Computed values

r2SCAN+rVV10 gives the Ti₂O₃(011̄2)/IrO₂(100) interface an interface separation energy of 3.07 J/m^2, a shortest film–substrate distance of 1.81 Å and a contact potential of -3.23 eV.
hybrid DFT (HSE06) predicts that Se in place of Si at the interface of NiSi(212) on Si(001) (1.69×10¹⁴ per cm²) (remark: an idealized interface; the same calculation in r2SCAN failed its lab check) has a dopant-induced shift of the electron Schottky barrier of -0.33 eV.